Calculated properties

crystal, space group, case, theory, remark, result
CdHf3O4H6, "Fm-3m, cubic", 12 GPa, PBE0@PBE, -, theoretical minimum direct band gap 4.308 eV
SnPtS2Se2, -, "ultrathin sheet, strained +1.6% along both in-plane axes", HSE06 hybrid DFT, "doubtful: the k-points may have missed a band edge, or a crossing of bands", theoretical Eg 1.65 eV
GaAl2BN4, "P-6m2, hexagonal", -, MACE-MPA-0+D3(BJ) (machine-learned potential), doubtful: it relaxed to a cell whose proportions differ from the given one's by over 8%; without LO-TO splitting, ω_max(Γ) 950 cm^-1
Sn2CGe, "P-4m2, tetragonal", -, DFT (PBEsol), -, "C13 57.95 GPa; C33 119.6 GPa; C44 50.22 GPa; Poisson's ratio (Hill) 0.291; theoretical Vickers hardness (Hv, empirical model) 5.721 GPa; polycrystalline longitudinal sound velocity 4.564 km/s"